Q: What does derived from HSE06, and from the study of doping limits (r2SCAN+rVV10, against HSE06's band edges) give for ZnHg2Te3 (Cc)?
A: The width of the Fermi-level window between the doping limits is 1.33 eV.